Formula	Symmetry	Case	measured	Method	Calculated band gap [eV]
trigonal YAl3N4 (yttrium aluminum nitride)	#156	-	-	HSE06@PBE	3.43
tetragonal Hg6S5Se	#115	on the lattice of Cd6S5Se	-	HSE06+D3(BJ)	0.34
Fe6GaSb	P-6m2	no spin	-	LDA	0.00
tetragonal Ta5Si3	-	+1% biaxial strain in the (001) plane	unstrained Ta5Si3 (I4/mcm): band gap 0 eV (metallic, no gap)	LDA	0.00
cubic perovskite PbTiO3	-	-	-	GW (G₀W₀@PBE)	3.05
hexagonal GaBS2	#187	+2.4% biaxial strain in the (0001) plane, other dimensions held	-	rev-vdW-DF2	1.41
monoclinic ordered YSc0.5Al0.5N2	#10	at 2 GPa	-	r²SCAN	0.65
orthorhombic V-Ni-Au compound VNiAu	#44	-	-	GGA-PBEsol	0.00